Simulation summary

[r2SCAN + harmonic transition-state theory] a regular O atom near the interface of HfO2/SiO2 on Si(001), 1.0 Å into the amorphous SiO2 from interface 1, the upper (001) face of Si against SiO2, total charge +1, reaction: H in a bond of the channel → H on the interface's O (remark: one path at one site in one model; only H's modes are counted; no tunnelling; not checked against measurements): kinetic isotope effect on the reverse rate constant, k_H/k_D, at 125 °C = 4.6, kinetic isotope effect on the reverse rate constant, k_H/k_D, at 400 °C = 2.5
[r2SCAN + harmonic transition-state theory] Si dangling-bond defect (nearest neighbors: two O, one Si) near the Si0.75Ge0.25(110)/SiO2 interface with the Si0.75Ge0.25 epitaxially strained to Si, 1.4 Å into the amorphous SiO2 from interface 1, total charge 0, reaction: Si-H + H2O → Si-OH + H2 (remark: one path at one site in one model; the products have a lower arrangement; only H's modes are counted; no tunnelling; not checked against measurements): kinetic isotope effect on the reverse rate constant, k_H/k_D, at 125 °C = 2.0, kinetic isotope effect on the reverse rate constant, k_H/k_D, at 400 °C = 1.9
[r2SCAN + harmonic transition-state theory] a regular Si-Si bond near the interface of SiO2 on Si(001) (model 3), 1.6 Å into the Si from interface 1, total charge 0, reaction: Si-Si + H2 → Si-H + H-Si (remark: one path at one site in one model; only H's modes are counted; no tunnelling; not checked against measurements): kinetic isotope effect on the reverse rate constant, k_H/k_D, at 125 °C = 3.1, kinetic isotope effect on the reverse rate constant, k_H/k_D, at 400 °C = 2.1
[r2SCAN + harmonic transition-state theory] an O vacancy near the interface of SiO2 on the polar faces of 4H-SiC, 0.4 Å into the amorphous SiO2 from interface 2, the C face, (000-1), of 4H-SiC against SiO2, total charge +1, reaction: among the atoms of Si-H-C, a step that breaks C-H and forms C-Si and O-H (remark: one path at one site in one model; a more direct path may be much lower; more than one step, with one saddle converged; the products have a lower arrangement; only H's modes are counted; no tunnelling; not checked against measurements): kinetic isotope effect on the reverse rate constant, k_H/k_D, at 125 °C = 4.2, kinetic isotope effect on the reverse rate constant, k_H/k_D, at 400 °C = 2.4